{"formula": "GaRuMn3V3(10-11) slab", "sg": "R-3m", "xc": "DFT-r2SCAN", "γ_surf [J/m2]": 2.02}
{"formula": "CaCd7Al4As4S8", "sg": "R3m", "case": "gap: HSE06, wavelength: 589, thickness: 500", "xc": "an independent-particle absorption spectrum (r2SCAN+rVV10, shifted to HSE06's gap)", "computed optical absorption edge minus bandgap [eV]": 0.12, "589 nm refractive index": 2.70, "refractive-index anisotropy at 589 nm": 0.003}
{"formula": "Ta7B2", "sg": "I-4m2", "xc": "DFT-r2SCAN", "E_f [eV/atom]": -0.39}
{"formula": "Ni2CoGe2", "sg": "Pnma", "xc": "DFT-r2SCAN", "V/N [Å^3/atom]": 12.5}
{"formula": "NiScSi", "sg": "P-62m", "xc": "DFT-r2SCAN", "net spin moment [μ_B/atom]": 0.00}
{"formula": "Ta2Cr4SiC4P", "sg": "Pmma", "xc": "DFT-r2SCAN", "remark": "the magnetic order is undecided", "net spin moment [μ_B/atom]": 0.64}
{"formula": "Fe14CoGe", "sg": "Cmmm", "xc": "DFT-r2SCAN", "V/N [Å^3/atom]": 11.8}
{"formula": "Pb3Zr5O(0001) slab", "sg": "P63/mcm", "xc": "DFT-r2SCAN", "workfunction [eV]": 3.31}